Computed values

r²SCAN run on Ca3BN3 (P4/mmm) finished: ΔHf = -1.3 eV per atom